{"compound": "non-crystalline InGaZnO₄", "system": "O atom (neighbours Ga at 1.88 Å (which has 4 O), Zn at 1.99 Å (4 O), Zn at 2.11 Å (4 O), In at 2.26 Å (5 O); 1.75 Å from the defect) at an O vacancy (charge +2; the missing O was bonded to 1 In and 2 Zn; nearest metals In at 2.2 Å, Zn at 2.4 Å, Zn at 2.5 Å, Ga at 2.7 Å and Ga at 2.8 Å), 1 eV broadening, energy scale calibrated to ZnO's measured peak", "method": "r2SCAN with half a core hole", "remark": "such values missed their lab check; a learned potential made the glass", "rising-edge energy at 0.25 Mb in the O K-edge absorption spectrum [eV]": 532.12, "centroid energy of the O K-edge absorption spectrum between 528 and 548 eV [eV]": 538.78, "oxygen K-edge absorption peak energy (1st of 3 peaks) [eV]": 534.4, "energy of the 2nd of 3 peaks in the O K-edge XANES [eV]": 540.2, "photon energy at the 3rd of 3 O K-edge absorption maxima [eV]": 544.2}